Task: estimate the r2SCAN result for Ag_Si in 3C-SiC in #216 (M_tot = 3 μ_B at q = 0, M_tot = 2 μ_B at q = -1) (remark: the spin is unsure; such values missed their lab check).
Answer: relaxation energy (charge 0, from the geometry of charge -1) 0.23 eV, Huang Rhys factor (charge 0, from the geometry of charge -1) 3.6, effective phonon energy (charge 0, along the 0/-1 configuration coordinate) 51 meV, relaxation energy (charge -1, from the geometry of charge 0) 0.22 eV, Huang Rhys factor (charge -1, from the geometry of charge 0) 3.4 and effective phonon energy (charge -1, along the 0/-1 configuration coordinate) 53 meV

Task: estimate the HISS result for Cu_Al in rhombohedral LaAlO₃ (M_tot = 0 μ_B at q = +2, M_tot = 1 μ_B at q = +1) (remark: the spin is unsure; a lower electronic state was found; such values missed their lab check).
Answer: relaxation energy (charge +2, from the geometry of charge +1) 0.85 eV, Huang Rhys factor (charge +2, from the geometry of charge +1) 17, effective phonon energy (charge +2, along the +2/+1 configuration coordinate) 40 meV, relaxation energy (charge +1, from the geometry of charge +2) 1.00 eV, Huang Rhys factor (charge +1, from the geometry of charge +2) 20 and effective phonon energy (charge +1, along the +2/+1 configuration coordinate) 43 meV

Q: What does HSE06 give for the (Hᵢ + W_Hf) complex in monoclinic HfO₂ in #14 (M_tot = 2 μ_B at q = -1, M_tot = 1 μ_B at q = -2, metastable state at q = -2) (remark: such values missed their lab check)?
A: The relaxation energy (charge -1, from the geometry of charge -2) is 1.22 eV, the Huang Rhys factor (charge -1, from the geometry of charge -2) is 40, the effective phonon energy (charge -1, along the -1/-2 configuration coordinate) is 25 meV and the effective phonon energy (charge -2, along the -1/-2 configuration coordinate) is 23 meV.

Task: estimate the r2SCAN result for C_Al in wurtzite AlN in #186 (M_tot = 1 μ_B at q = 0, M_tot = 0 μ_B at q = -1) (remark: such values missed their lab check).
Answer: relaxation energy (charge 0, from the geometry of charge -1) 1.69 eV, Huang Rhys factor (charge 0, from the geometry of charge -1) 35, effective phonon energy (charge 0, along the 0/-1 configuration coordinate) 45 meV, relaxation energy (charge -1, from the geometry of charge 0) 1.63 eV, Huang Rhys factor (charge -1, from the geometry of charge 0) 20 and effective phonon energy (charge -1, along the 0/-1 configuration coordinate) 78 meV

Task: estimate the DD-r²SCAN result for Ta_Hf in hafnium zirconium oxide HfZrO₄ in #7 (M_tot = 1 μ_B at q = 0, M_tot = 2 μ_B at q = -1) (remark: such values missed their lab check).
Answer: relaxation energy (charge 0, from the geometry of charge -1) 0.89 eV, Huang Rhys factor (charge 0, from the geometry of charge -1) 15, effective phonon energy (charge 0, along the 0/-1 configuration coordinate) 51 meV, relaxation energy (charge -1, from the geometry of charge 0) 0.79 eV, Huang Rhys factor (charge -1, from the geometry of charge 0) 14 and effective phonon energy (charge -1, along the 0/-1 configuration coordinate) 48 meV

Task: estimate the DD-r²SCAN result for Hᵢ in cubic Sc₂O₃ in #206 (M_tot = 0 μ_B at q = +1, M_tot = 1 μ_B at q = 0) (remark: one charge is never the lowest (negative U); such values missed their lab check).
Answer: relaxation energy (charge +1, from the geometry of charge 0) 5.28 eV

Task: estimate the r²SCAN+rVV10 with HSE06 band edges result for Ba on Al's site in AlSb in F-43m (remark: unreliable, as a larger cell changes the relaxation energy greatly; this method missed its lab check on levels).
Answer: relaxation energy (electron capture at charge 0) 0.30 eV and mean phonon energy (electron capture at charge 0) 20 meV

Q: What does DD-r²SCAN give for Au_Mg in rock-salt MgO (M_tot = 2 μ_B at q = +1, M_tot = 1 μ_B at q = 0) (remark: the spin is unsure; such values missed their lab check)?
A: The relaxation energy (charge +1, from the geometry of charge 0) is 1.35 eV, the Huang Rhys factor (charge +1, from the geometry of charge 0) is 21, the effective phonon energy (charge +1, along the +1/0 configuration coordinate) is 57 meV, the relaxation energy (charge 0, from the geometry of charge +1) is 1.46 eV, the Huang Rhys factor (charge 0, from the geometry of charge +1) is 22 and the effective phonon energy (charge 0, along the +1/0 configuration coordinate) is 59 meV.

Task: estimate the HISS result for the (Mnᵢ + Ga_Si) complex in c-Si (M_tot = 5 μ_B at q = +1, M_tot = 4 μ_B at q = 0) (remark: such values missed their lab check).
Answer: relaxation energy (charge +1, from the geometry of charge 0) 0.10 eV, Huang Rhys factor (charge +1, from the geometry of charge 0) 3.9, effective phonon energy (charge +1, along the +1/0 configuration coordinate) 26 meV, relaxation energy (charge 0, from the geometry of charge +1) 0.09 eV, Huang Rhys factor (charge 0, from the geometry of charge +1) 3.5 and effective phonon energy (charge 0, along the +1/0 configuration coordinate) 25 meV

Task: estimate the DD-r²SCAN result for the (V_O + C_O) complex in α-quartz SiO₂ in #154 (M_tot = 0 μ_B at q = +2, M_tot = 1 μ_B at q = +1) (remark: an unsure charge correction; such values missed their lab check).
Answer: relaxation energy (charge +2, from the geometry of charge +1) 1.24 eV, Huang Rhys factor (charge +2, from the geometry of charge +1) 27, effective phonon energy (charge +2, along the +2/+1 configuration coordinate) 37 meV, relaxation energy (charge +1, from the geometry of charge +2) 1.40 eV, Huang Rhys factor (charge +1, from the geometry of charge +2) 29 and effective phonon energy (charge +1, along the +2/+1 configuration coordinate) 41 meV

Task: estimate the DD-r²SCAN result for the (Hᵢ + N_O) complex in β-Ga₂O₃ in #12 (3-coordinate O site, mean O–Ga bond length 1.87 Å, spin-only moments 0 μB (charge +2) and 1 μB (charge +1), charge +1 in a higher-lying local minimum) (remark: a lower electronic state was found; one charge is never the lowest (negative U); the pair isn't bound at some charges; such values missed their lab check).
Answer: relaxation energy (charge +2, from the geometry of charge +1) 2.43 eV, Huang Rhys factor (charge +2, from the geometry of charge +1) 30, effective phonon energy (charge +2, along the +2/+1 configuration coordinate) 81 meV and effective phonon energy (charge +1, along the +2/+1 configuration coordinate) 36 meV

Q: What does HISS give for In_Al in α-Al₂O₃ in #167 (M_tot = 0 μ_B at q = 0, M_tot = 1 μ_B at q = -1) (remark: one charge is never the lowest (negative U); from an extrapolated curve; such values missed their lab check)?
A: The relaxation energy (charge -1, from the geometry of charge 0) is 1.65 eV and the Huang Rhys factor (charge -1, from the geometry of charge 0) is 35.